Simulation summary

Crystal, Space group, System, Functional, Remark, Result
sapphire (Al2O3), -, "C(Al)–Zr(Al) center, charge -1, spin 1/2, about C1 symmetry, nucleus: Al with 6 O at 1.81 to 1.97 Å, 2.68 Å from the atom with the most spin", HSE06, this charge is never the stable one; the isotropic part lacks core polarization, a_iso(²⁷Al) 59.6 MHz; ²⁷Al anisotropic hyperfine constant b (A∥ = a + 2b) 2.92 MHz
rutile TiO2 supercell (16 formula units) containing 1 interstitial Li plus 1 La substituting for Ti, -, "lowest arrangement found, stress-free, space group P1, the ideal rutile cell's axes a ≤ b, single domain at 0 K and fixed strain", r2SCAN+rVV10 with PBEsol's Born charges and ε∞, this method missed its lab check; the rutile cell is partly reconstructed; the rutile cell can't hold a distortion that may lower it; undoped rutile TiO2 comes out much too soft, "secant permittivity along c between ±1 MV/cm 188; ΔP_c at 1 MV/cm (E ∥ c, stiffer sense) 16.00 μC cm⁻²; electrostatic energy density stored under a c-axis field of 1 MV/cm in the stiffer sense 7.76 J/cm³; field-induced polarization at 1 MV/cm along c (softer field polarity) 17.13 μC cm⁻²; energy stored per unit volume at 1 MV/cm with the field along c in the more easily polarised sense 8.41 J/cm³"
amorphous In-Ga oxide (In:Ga = 1:2), -, "Ga atom (bonded to 5 O at 1.90 to 2.18 Å) (the lower in coupling of 2 such), defect-free, quenched sample 4", r2SCAN with semicore states, such values missed their lab check; a learned potential made the glass, ⁷¹Ga quadrupole coupling constant (C_Q) -12.2 MHz
α-quartz SiO2, P3_221, "Ge(Si)–H(i) center, net spin 1 μB at charge 0 and 0 μB at charge -1", HSE06, it has rearranged away from the named sites; one charge is never the lowest (negative U), (0/−) charge transition level above the VBM 4.54 eV; (0/−) charge transition level below the CBM 3.28 eV
cleavage of SiH2Cl2* into SiHCl2* and H* on NiSi(111) with Ni/Si termination and 1.9 preadsorbed Cp per nm², -, 1.54 nm² cell, optB88-vdW//rev-vdW-DF2, "the same calculation in rev-vdW-DF2 missed its lab check on clean surfaces' barriers; getting through the layer probably has a higher barrier; no saddle, as the path falls straight to the products", ΔE from the separately adsorbed products to the top of the proposed path 1.47 eV; energy of the highest point on the proposed path relative to the gas-phase reactant -0.49 eV
atomic H adsorbed on Si-terminated C54-TiSi2(111) precovered with 17.6 H per nm², -, 1.36 nm² cell, rev-vdW-DF2, this method missed its lab check on clean surfaces; the surface itself rearranges; the layer has a lower arrangement that the search missed; the search may have missed a lower arrangement of the layer; may include a further rebuilding of the surface, formation energy E_f with respect to gaseous H2 -0.23 eV; adsorption energy relative to that on the clean surface (positive = destabilized) 0.03 eV
vacant O site near the interface of orthorhombic-phase HfO2(100) on amorphous Al2O3, -, "1.9 Å into the amorphous Al2O3 from interface 2, at a site bonded to 3 Al", HISS, one site in one model; not converged with the cell's size; a lower structure may be missing; the same calculation in HSE06 missed its lab check, position of the +2/0 level above the valence-band top of orthorhombic HfO2 4.44 eV
gaseous ZnHEt, -, name: ethylhydridozinc, binary-encounter-Bethe (BEB) theory on G0W0 levels//ωB97X-D3(BJ), not checked against measurements, Maxwellian EII rate coefficient at kT_e = 2 eV 2.5e-16 m³/s; Maxwellian EII rate coefficient at kT_e = 3 eV 2e-15 m³/s; Maxwellian EII rate coefficient at kT_e = 5 eV 1.3e-14 m³/s; Maxwellian EII rate coefficient at kT_e = 10 eV 6.7e-14 m³/s
tetragonal SnO, -, "K(Sn)–Y(Sn) center, charge 0, atom: O with 2 Sn at 2.14 to 2.15 Å, 1 Y at 2.15 Å and 1 K at 2.65 Å, 2.1 Å from the defect", r2SCAN ΔSCF, such values missed their lab check, O 1s BE shift vs. pristine crystal -0.37 eV; initial-state contribution to the O 1s core-level shift relative to the perfect crystal -0.68 eV; core-hole screening component of the oxygen 1s XPS chemical shift vs. the defect-free crystal 0.31 eV
single Nb atom on freestanding h-BN monolayer with a 21.8° tilt grain boundary of pentagon-heptagon (5-7) pairs containing N-N bonds, -, -, r2SCAN+rVV10, "not checked against measurements; the highest hop lies on one face, not in the crossing", activation energy for penetration of the sheet from its lowest-energy site 3.34 eV
reaction AlH(iPr-amd)* → AlH* + iPr-amd* on Al/Cu-terminated η2-CuAl(001) (axes b < c < a), -, "iPr-amd: N,N'-diisopropylacetamidinate", harmonic transition-state theory on optB88-vdW//rev-vdW-DF2, "the same calculation in rev-vdW-DF2 missed its lab check on barriers; the barrier may be far too high, as the path may not begin at the reactant's lowest pose", log10(k_f/s⁻¹) at 200 °C 3.3; log10(k_f/s⁻¹) at 300 °C 5.2; log10(k_f/s⁻¹) at 400 °C 6.6; log10 of the reverse reaction rate per site in s⁻¹ at unit coverages and 300 °C 4.8
2H-AlN, -, "Be(Al)–Mg(Al) center, charge -1, spin 1/2, about Cs symmetry, nucleus: N with 1 Be at 1.83 Å, 2 Al at 1.90 Å and 1 Mg at 2.20 Å, with the most spin", HSE06, -, ¹⁴N A-tensor eigenvalue of smallest magnitude -12.2 MHz; ¹⁴N HFC principal value A_ii (second largest in magnitude) -12.4 MHz; ¹⁴N hyperfine A-tensor eigenvalue with the largest absolute value 83.2 MHz; part of the ¹⁴N hyperfine constant a_iso due to core-electron spin polarization -31.6 MHz
"amorphous multicomponent oxide with In, Ga and Zn cations in a mole ratio of 1:3:6", -, "O atom (neighbours Ga at 1.84 Å (which has 4 O), Zn at 1.84 Å (3 O), Ga at 1.87 Å (4 O); 3.2 Å from the defect) at an O vacancy (charge +2; the missing O was bonded to 2 Ga and 1 Zn; nearest metals Ga at 1.8 Å, Zn at 1.9 Å, Ga at 2.7 Å, In at 3.1 Å and Zn at 3.1 Å)", LAK with a full core hole on r2SCAN geometries, such values missed their lab check; a learned potential made the glass, O K-edge absorption onset shift relative to the same atom without the defect -0.15 eV; E_centroid(with defect) − E_centroid(without defect) for the same atom's O K-edge absorption 0.13 eV
the reaction 76/5 Ti5Si3(s) + Ti(CH3)2Cp2(g) → 57/5 Ti5Si4(s) + 8 TiH2(s) + 12 TiC(s), -, -, RPBE//rev-vdW-DF2, "this method missed its lab check, putting depositions too far uphill", "reaction energy from total electronic energies -13.84 eV; free energy of reaction, ΔG_r, at 200 °C and a partial pressure of 1 bar for each gas -12.68 eV; free energy of reaction, ΔG_r, at 300 °C and a partial pressure of 1 bar for each gas -12.17 eV; free energy of reaction, ΔG_r, at 400 °C and a partial pressure of 1 bar for each gas -11.64 eV"
SnBaO3, Pm-3m, "cubic perovskite structure, in tension along [100], other stresses relaxed", r2SCAN, -, minimum eigenvalue of the acoustic tensor at 5% tensile strain 78.3 GPa
aqueous reaction SiF2NH(SiH2NH) (ring cluster model of silicon nitride) + HF with Si–N cleavage at SiF2-NH, -, "3 further explicit waters, etchant at 1 mol/L, an alternative to the lowest path found, associative path", r2SCAN-D4/SMD//B3LYP-D4, this method missed its lab check; ωB97M-V's Si-N barriers are far below those from measured etch rates, Gibbs free energy barrier at 25 °C (largest rise from the reactants or any preceding minimum) 30.7 kJ mol⁻¹
gas-phase silylation NbH3Cp2 + SiH4 → NbH2(SiH3)Cp2 + H2, -, -, ωB97M-V//ωB97X-D3(BJ), not checked against measurements, 298 K reaction enthalpy -31.2 kJ mol⁻¹; free enthalpy of reaction Δ_rG at 100 °C and 1 bar -19.1 kJ mol⁻¹; free enthalpy of reaction Δ_rG at 200 °C and 1 bar -16.4 kJ mol⁻¹; free enthalpy of reaction Δ_rG at 300 °C and 1 bar -14.0 kJ mol⁻¹; free enthalpy of reaction Δ_rG at 400 °C and 1 bar -11.9 kJ mol⁻¹
"thermal ALD of Mo on Mo(110) from Mo(C6H6)2, then N2O", -, "doses: 10 Pa for 2 s then 100 Pa for 10 s, with 5 s purges", a mean-field microkinetic model on RPBE//rev-vdW-DF2 (worse than guessing on published processes), "this model missed its lab check; the model has no sink for the precursor's carbon, so any that stays limits growth; saturation is unsure, as dense layers rebuild the surface; self-limited growth; the precursor alone deposits more if its residues can form a compound", net Mo atom uptake per ALD cycle at 300 °C 26 atoms/nm²; net Mo atom uptake per ALD cycle at 400 °C 27 atoms/nm²
γ-InSe (R3m) with 6.25 at.% of the Se sublattice occupied by Br (1.1×10^21 cm^-3), -, "bulk layered crystal, periodic array of neutral dopants, site beside 3 In (in its layer's upper half, along z), at the undoped r2SCAN+rVV10 lattice, site symmetry 3m, no spin-orbit coupling", r2SCAN on r2SCAN+rVV10 geometries, "not checked against measurements; another form is close in energy, and other methods may prefer it; its carriers are neither clearly free nor bound; the conduction band edge is ill-defined", "shift of the lowest majority-spin component of the split CBM relative to the undoped CBM -0.393 eV; fraction of the majority-spin conduction-band-edge spectral weight in the lowest of its split levels 18 %; change in energy on doping of the second-lowest component of the split majority-spin conduction band edge 0.018 eV; share of spectral weight in the second-lowest sublevel of the split CBM, majority spin 80 %"
diamond (C), -, "Ir(C), charge -1, no free-carrier scattering, 1e20 defects/cm³, 300 K, relaxation-time approximation", HSE06 (partly with r2SCAN force constants) + T-matrix and Boltzmann transport, "the same calculation in r2SCAN missed its lab check on dopants that give free carriers; from a small supercell, whose images affect the defect strongly; the force constants are rough", cut-off frequency below which phonon modes account for 50% of the lattice heat conduction 14 THz; phonon mean free path ℓ at which the normalised accumulated κ is 50% 95 nm
amorphous Ga-Zn oxide (Ga:Zn = 1:1), -, "Zn atom (bonded to 4 O; 3.20 Å from the defect) at interstitial H (charge -1; as H on metal; nearest metals Zn at 1.6 Å, Zn at 1.8 Å, Ga at 2.9 Å, Zn at 3.2 Å and Zn at 3.3 Å)", r2SCAN, "not checked against measurements; a learned potential made the glass; usually not the lowest form at this charge; without the cell's charged background, about 0.2 eV higher per unit of positive charge; with the core hole its sign may differ", "initial-state zinc 1s core-electron binding energy minus its mean value in the film without defects -0.07 eV; Zn 1s binding energy shift without final-state effects, relative to the same atom in the absence of the defect 0.03 eV"
baddeleyite-type HfO2, -, "Fe(i), net spin 3 μB at charge +1 and 2 μB at charge 0", r2SCAN, one vibration describes it poorly; the host also self-traps holes; such values missed their lab check, emission FWHM at 0 K for hole capture in charge state 0 0.39 eV
Al2Cu, I4/mcm, "decohesion between adjacent (100) planes, C16 structure, a cut that shares one atomic plane's atoms between the two sides, with Al outermost on both sides", r2SCAN, "this cut was chosen for its relaxed work, and a flat one may break fewer bonds", surface broken bond density D_b 52.1 per nm²
the aqueous equilibrium [La(NO3)(H2O)7]²⁺ ⇌ [La(NO3)(OH)(H2O)6]⁺ + H⁺, -, "ligand, in any protonation state: nitrate", PBE0-D3(BJ)/SMD//B3LYP-D4 with no outer waters and a literature proton hydration energy, the same calculation in ωB97M-V/SMD missed its lab check; the method's mean absolute error on like measurements is 4.1 log units, pKa (25 °C) 12.9